First-principles data

SbB2P3 (P3m1) / DFT-PBEsol / DOS near E_F (about ±0.2 eV): 0.174 states/eV per atom